Task: estimate the r2SCAN molecular dynamics result for the recoil ejection of H2O from the surface of rearranged form of amorphous SiO2 with OH, then modified (added HCl: 1.4 per nm²) (kick along the outward normal to the group H2O as a whole, which has no covalent bonds to the surface and whose O lies 2.30 Å below the highest atom, 1.45 nm² cell at 0 K, one trajectory after a recoil of 1.096 eV) (remark: may be off, as the trajectory didn't conserve energy well; a learned potential made the glass).
Answer: magnetic moment within the H2O's atomic spheres (at 128.91 fs) 0.00 μB and magnetic moment within the H2O's atomic spheres (at 155.91 fs) 0.00 μB